Simulation summary

Sr2La3CoFe4O15 (R3m) by r2SCAN+U => field gradient Vzz (Co) 0.20 ×10²¹ V/m², field gradient's asymmetry (Co) 0.00, quadrupole coupling size (Co) 1.99 MHz, highest NQR line (Co) 0.426 MHz
MnCrTa2 (Fm-3m) by DFT-r2SCAN => states at the Fermi level per eV per atom of its element (Ta 5d) 0.27, states at the Fermi level per eV per atom of its element (Cr 3d) 0.91, states at the Fermi level per eV per atom of its element (Mn 3d) 0.53